Crystal  System  Functional  Remark  Result
am-Ga2O3  O atom (bonded to 3 Ga; 3.81 Å from the defect) at interstitial H (charge -1; as a hydroxyl; nearest metals Ga at 2.4 Å, Ga at 2.4 Å, Ga at 2.5 Å, Ga at 2.8 Å and Ga at 3.2 Å)  r2SCAN  not checked against measurements; a learned potential made the glass; metals trap two of the electrons, and in HSE06 such forms are almost never as stable as charge +1; includes a lasting rearrangement of the glass; without the cell's charged background, about 0.2 eV higher per unit of positive charge; with the core hole its sign may differ  initial-state ΔBE(O 1s) vs. the O mean in the defect-free film 0.41 eV; O 1s BE shift (initial state only, same atom, defective minus pristine) -0.19 eV
MeOH adsorbed on bare rutile TiO2(110)  intact molecule, surface coverage 0.87 nm^-2  r²SCAN+rVV10  -  total Bader charge summed over the adsorbate atoms, net of nuclear charge 0.07 e; adsorption-induced vacuum level shift -0.58 eV